With r²SCAN+rVV10 with HSE06 band edges, we obtain for Cu on Hf's site in 1T-HfS2 (P-3m1) (remark: less sure for a partly filled d or f shell; a lower state may be missing; this method missed its lab check) a (-1/-2) double acceptor level above the valence band of 0.96 eV, a (-1/-2) double acceptor level below the conduction band of 0.89 eV, a (-2/-3) triple acceptor level above the valence band of 1.49 eV and a (-2/-3) triple acceptor level below the conduction band of 0.37 eV.
Calculations on Sc incorporated on the Mo sublattice in 2H-MoTe₂ with r²SCAN+rVV10 with HSE06 band edges (remark: less sure for a partly filled d or f shell; a charge may not be stable; this method missed its lab check) yield a (-2/-3) triple acceptor level above the valence band of 1.12 eV and a (-2/-3) triple acceptor level below the conduction band of 0.07 eV.
With DD-RSH-CAM, we obtain for interstitial Cu in HfSiO4 (I41/amd) (remark: a lower state may be missing; the carriers may be the host's own; less sure for a partly filled d or f shell; this method missed its lab check) a (+2/+1) double donor level above the valence band of 4.11 eV, a (+2/+1) double donor level below the conduction band of 4.78 eV, a (+1/-1) transition level above the valence band of 7.18 eV and a (+1/-1) transition level below the conduction band of 1.72 eV.
With r2SCAN meta-GGA, we obtain for a substitutional Zn dopant complexed with a C interstitial in diamond cubic Si (Fd3̄m) (spin-polarized, total moment 1 μB at charge state -1 and 0 μB at charge state -2, not the lowest-energy structure but a metastable one at charge state -1) (remark: the same atoms are lower as another defect; this method missed its lab check) a (-1/-2) double acceptor level above the valence band of 0.77 eV and a (-1/-2) double acceptor level below the conduction band of 0.00 eV.
With DD-PBE0 on r²SCAN geometries, we obtain for an extra Au atom in organosilicate glass (SiCOH) with one methyl group to each Si (mean over cells' lowest sites) (remark: not checked against measurements; the glass is a bond-switching model) a (0/-1) acceptor level above the valence band of 5.38 eV.
With r²SCAN with HSE06 band edges, we obtain for an Ag interstitial in ordered Ga₀.₁₂₅Al₀.₈₇₅N (Cm) (alloy with an ordered atomic arrangement) (remark: a lower state may be missing; less sure for a partly filled d or f shell; the host's gap may be too narrow) a (+1/-1) transition level above the valence band of 4.41 eV and a (+1/-1) transition level below the conduction band of 0.82 eV.
With HISS, we obtain for Pd incorporated on the Ti sublattice in rutile (TiO₂) (net magnetization 2 μB (q = +2), 1 μB (q = +1)) (remark: the same atoms are lower as another defect; depends on the cell's size; the host itself traps this carrier about as well; this method missed its lab check) a (+2/+1) double donor level above the valence band of 0.82 eV and a (+2/+1) double donor level below the conduction band of 3.34 eV.
Calculations on S incorporated on the O sublattice in ordered Hf₀.₅Zr₀.₅O₂ (Pc) (at an O site coordinated by 1 Hf and 2 Zr (mean distance 2.11 Å), magnetic moment 0 μB in charge state 0 and 1 μB in charge state -1, metastable configuration in charge state 0) with HSE06 hybrid DFT yield a (0/-1) acceptor level above the valence band of 5.29 eV and a (0/-1) acceptor level below the conduction band of 0.33 eV.
Calculations on an Ag interstitial in ferroelectric LiTaO₃ (R3c) with HSE06 hybrid DFT (remark: a lower state may be missing; a less sure level; less sure for a partly filled d or f shell; a charge may not be stable; the host's gap is unsure; the guest may have taken a host atom's site; this method missed its lab check) yield a (+4/+3) transition level above the valence band of 0.84 eV, a (+4/+3) transition level below the conduction band of 4.59 eV, a (+3/+2) triple donor level above the valence band of 1.43 eV, a (+3/+2) triple donor level below the conduction band of 4.00 eV, a (+2/+1) double donor level above the valence band of 1.60 eV and a (+2/+1) double donor level below the conduction band of 3.82 eV.
Calculations on B incorporated on the Ga sublattice complexed with Be incorporated on the Ga sublattice in wurtzite GaN (P6₃mc) (energetically preferred configuration in each charge state) with r2SCAN meta-GGA (remark: the pair may not be bound; not checked against measurements) yield a (0/-1) acceptor level above the valence band of 0.40 eV, a dε(0/-1)/dP, referenced to the VBM of -24 meV/GPa and a d(E_C − E_T)/dp, 0/-1 level of 59 meV/GPa.
Calculations on one W interstitial in FSG (SiOF) with 7% F (mean over the most stable site of each cell) with r²SCAN+rVV10 on r²SCAN geometries (remark: not checked against measurements; the glass is a bond-switching model) yield a (+3/+2) triple donor level above the valence band of 0.46 eV, a (+2/+1) double donor level above the valence band of 2.24 eV and a (+1/0) donor level above the valence band of 3.20 eV.
Calculations on Pd incorporated on the Ta sublattice in Ta₃N₅ (Cmcm) (Wyckoff position 4c, coordinated by 6 N at an average distance of 2.08 Å) with r²SCAN with HSE06 band edges (remark: a lower state may be missing; less sure for a partly filled d or f shell; a charge may not be stable; an unsure finite-size correction) yield a (-3/-5) transition level above the valence band of 2.25 eV and a (-3/-5) transition level below the conduction band of 0.02 eV.
Calculations on F on O's site next to Ti on Hf's site in monoclinic HfO2 (P21/c) (on the O site with 3 Hf neighbours at a mean 2.08 Å, net spin 0 μB at charge +1 and 1 μB at charge 0, in a metastable form at charge 0) with HSE06 hybrid DFT yield a (+1/0) donor level above the valence band of 3.35 eV and a (+1/0) donor level below the conduction band of 2.37 eV.
Calculations on an extra Ti atom in silicon-rich hydrogenated amorphous silicon nitride (SiN:H) with 13% H (mean over cells' lowest sites) with HSE06 on r²SCAN geometries (remark: not checked against measurements; the glass is a bond-switching model) yield a (+2/+1) double donor level above the valence band of 0.74 eV and a (+1/0) donor level above the valence band of 1.44 eV.
Calculations on a Pt interstitial in ordered In₀.₁₂₅Al₀.₈₇₅N (Cm) (alloy with an ordered atomic arrangement) with r²SCAN with HSE06 band edges (remark: a lower state may be missing; spin-orbit coupling matters here, and is left out; less sure for a partly filled d or f shell; the host's gap may be too narrow) yield a (+1/0) donor level above the valence band of 1.50 eV and a (+1/0) donor level below the conduction band of 3.03 eV.
Calculations on interstitial Fe in rutile MgF2 (P42/mnm) with HSE06 hybrid DFT (remark: a lower state may be missing; less sure for a partly filled d or f shell; the host's gap may be too narrow; the guest may have taken a host atom's site; this method missed its lab check) yield a (+1/-1) transition level above the valence band of 8.19 eV and a (+1/-1) transition level below the conduction band of 1.28 eV.
Calculations on Pt incorporated on the Al sublattice in Al₇BN₈ (Cm) (chemically ordered alloy, 4b site, 4 N neighbors, mean bond length 1.90 Å) with r²SCAN with HSE06 band edges (remark: spin-orbit coupling matters here, and is left out; less sure for a partly filled d or f shell; the host's gap may be too narrow) yield a (-1/-2) double acceptor level above the valence band of 3.29 eV and a (-1/-2) double acceptor level below the conduction band of 1.80 eV.
With r²SCAN with HSE06 band edges, we obtain for Er incorporated on the Ce sublattice in fluorite CeO₂ (remark: r2SCAN misplaces the host's 4f levels; the host's gap may be too narrow; the carriers probably lie mostly on the host's atoms; this method missed its lab check) a (+2/+1) double donor level above the valence band of 0.87 eV, a (+2/+1) double donor level below the conduction band of 2.76 eV, a (+1/-1) transition level above the valence band of 0.94 eV and a (+1/-1) transition level below the conduction band of 2.69 eV.
Calculations on a C interstitial in ordered In₀.₅Al₀.₅P (P4̄m2) with DD-RSH-CAM (remark: a lower state may be missing; this method missed its lab check) yield a (+1/0) donor level above the valence band of 1.21 eV, a (+1/0) donor level below the conduction band of 1.16 eV, a (0/-1) acceptor level above the valence band of 1.53 eV and a (0/-1) acceptor level below the conduction band of 0.85 eV.
With DD-r²SCAN, we obtain for La on Zr's site in monoclinic ZrO2 (P21/c) (net spin 3 μB at charge +2 and 2 μB at charge +1) (remark: the same atoms are lower as another defect; the host itself traps this carrier about as well) a (+2/+1) double donor level above the valence band of 0.73 eV and a (+2/+1) double donor level below the conduction band of 5.28 eV.
Calculations on C incorporated on the O sublattice in hexagonal La₂O₃ (P3̄m1) (spin-polarized, total moment 1 μB at charge state +1 and 2 μB at charge state 0, not the lowest-energy structure but a metastable one at charge state +1) with r2SCAN meta-GGA (remark: one charge is never the lowest (negative U); a lower electronic state was found; this method missed its lab check) yield a (+1/0) donor level above the valence band of 1.20 eV and a (+1/0) donor level below the conduction band of 3.02 eV.
Calculations on F incorporated on the Te sublattice in ordered Mg₀.₇₅Cd₀.₂₅Te (P4̄3m) (alloy with an ordered atomic arrangement) with G0W0@r²SCAN + r²SCAN+rVV10 relaxation energies (remark: spin-orbit coupling matters here, and is left out; the host's gap may be too narrow; not converged with the cell's size; not checked against measurements) yield a (+1/-1) transition level above the valence band of 2.19 eV.
Calculations on an adatom of Cl on free-standing monolayer SnO with r²SCAN+rVV10 (remark: one charge is never the lowest in HSE06 (negative U); such values missed their lab check) yield a (+1/0) donor level above the valence band of 1.41 eV, a (+1/0) donor level below the conduction band of 2.01 eV, a (+1/0) charge transition level relative to the vacuum level of -4.45 eV, a (0/-1) acceptor level above the valence band of 1.08 eV, a (0/-1) acceptor level below the conduction band of 2.34 eV and a (0/-1) charge transition level relative to the vacuum level of -4.78 eV.
Calculations on Re incorporated on the Al sublattice in zinc-blende AlAs with HSE06 hybrid DFT (remark: spin-orbit coupling matters here, and is left out; less sure for a partly filled d or f shell) yield a (+1/0) donor level above the valence band of 0.74 eV and a (+1/0) donor level below the conduction band of 1.35 eV.
Calculations on In incorporated on the Zn sublattice complexed with a H interstitial in zincite (ZnO) (spin-polarized, total moment 1 μB at charge state +1 and 0 μB at charge state 0, not the lowest-energy structure but a metastable one at charge state +1) with HISS (remark: one charge is never the lowest (negative U); the pair isn't bound at some charges; this method missed its lab check) yield a (+1/0) donor level above the valence band of 1.75 eV and a (+1/0) donor level below the conduction band of 1.71 eV.
Calculations on Sn on Y's site in cubic Y2O3 (Ia-3) (on the Y site with 6 O neighbours at a mean 2.28 Å, net spin 0 μB at charge +1 and 1 μB at charge 0) with r2SCAN meta-GGA (remark: one charge is never the lowest (negative U); this method missed its lab check) yield a (+1/0) donor level above the valence band of 3.72 eV and a (+1/0) donor level below the conduction band of 0.95 eV.
With HISS, we obtain for Ge on Si's site next to a vacancy of O in α-quartz SiO2 (P3221) (net spin 0 μB at charge +2 and 1 μB at charge +1) (remark: one charge is never the lowest (negative U); an unsure charge correction; this method missed its lab check) a (+2/+1) double donor level above the valence band of 2.96 eV and a (+2/+1) double donor level below the conduction band of 6.02 eV.
Calculations on Ti incorporated on the Mg sublattice complexed with the O vacancy in MgO (Fm3̄m) (energetically preferred configuration in each charge state) with r2SCAN meta-GGA (remark: not checked against measurements) yield a (0/-1) acceptor level above the valence band of 5.40 eV, a dε(0/-1)/dP, referenced to the VBM of 24 meV/GPa and a d(E_C − E_T)/dp, 0/-1 level of 37 meV/GPa.
Calculations on W on La's site in rhombohedral LaAlO3 (R-3c) with DD-RSH-CAM (remark: spin-orbit coupling matters here, and is left out; less sure for a partly filled d or f shell; r2SCAN misplaces the host's 4f levels; the host's gap may be too wide) yield a (-1/-2) double acceptor level above the valence band of 6.00 eV and a (-1/-2) double acceptor level below the conduction band of 0.42 eV.
With DD-r²SCAN, we obtain for As incorporated on the Si sublattice complexed with P incorporated on the C sublattice in 4H-SiC (P6₃mc) (at the h site of C and the k site of Si, spin moment 1 μB in charge state +1 and 0 μB in charge state 0) (remark: one charge is never the lowest (negative U); the same atoms are lower as another defect) a (+1/0) donor level above the valence band of 2.64 eV and a (+1/0) donor level below the conduction band of 0.86 eV.
With r²SCAN with HSE06 band edges, we obtain for Ru incorporated on the C sublattice in Si₂CN₄ (Aea2) (remark: less sure for a partly filled d or f shell; the carriers may be the host's own; a charge may not be stable; the host's gap may be too narrow) a (+2/+1) double donor level above the valence band of 0.35 eV, a (+2/+1) double donor level below the conduction band of 5.42 eV, a (-1/-2) double acceptor level above the valence band of 4.26 eV and a (-1/-2) double acceptor level below the conduction band of 1.52 eV.
With HSE06 on r²SCAN geometries, we obtain for an extra Y atom in amorphous hydrogenated SiC (SiC:H) containing 42% H (mean over the most stable site of each cell) (remark: not checked against measurements; the glass is a bond-switching model; charge or spin leaves the guest in some cells) a (+1/0) donor level above the valence band of 2.23 eV.